DFT results

We ran RPBE ΔSCF on r²SCAN+rVV10 geometries on a surface Al atom (bonded to 6 Ni and 4 Al, and to O of the adsorbate; level with the adsorbate-free surface's top heavy atom) beside intact adsorbed hexafluoroacetylacetone (enol) on bare (110) face of NiAl (coverage 1.08 per nm²) (remark: its lab check passed, but had no case like this; its calibration, in a metal, may not carry over) and found that its core-level Al 2p3/2 binding energy (from the Fermi level, calibrated to one measured line) is 72.89 eV.
We ran RPBE ΔSCF on r²SCAN+rVV10 geometries on a surface Al atom (bonded to 6 Ru and 4 Al, and to Cl of the adsorbate; level with the adsorbate-free surface's top heavy atom) beside reacted TiCl4 (split into Cl3Ti (on Al and Ru) and Cl (on Al and Ru)) on bare (110) face of RuAl (coverage 1.00 per nm²) (remark: its lab check passed, but had no case like this; its calibration, in a metal, may not carry over; other products may be lower) and found that its core-level Al 2p3/2 binding energy (from the Fermi level, calibrated to one measured line) is 72.47 eV.
When an Al atom (bonded to 3 Cl, and to F of the surface) of intact adsorbed AlCl3 on Al2O3 (amorphous, 7.2 surface F per nm²) (coverage 0.90 per nm²) is calculated with HSE06 ΔSCF on r²SCAN+rVV10 geometries (remark: its lab check passed, but had no case like this; one small patch, and a learned potential made the glass; the surface is metastable, as it has a lower form; its calibration, in a metal, may not carry over; a bond of the surface opens), the core-level Al 2p3/2 binding energy (from the vacuum level of the adsorbate-free surface, calibrated to one measured line) is 81.72 eV.
When a surface Al atom (bonded to 3 N, and to Cl of the adsorbate; level with the adsorbate-free surface's top heavy atom) beside intact adsorbed MoO2Cl2 on bare (10-10) face of AlN (coverage 1.08 per nm²) is calculated with PBEsol ΔSCF on r²SCAN+rVV10 geometries (remark: its lab check passed, but had no case like this; partly dissociated, with a bond stretched by over 18%; its calibration, in a metal, may not carry over; at best metastable, as a reacted form is lower), the core-level Al 2p3/2 binding energy (from the vacuum level of the adsorbate-free surface, calibrated to one measured line) is 78.66 eV.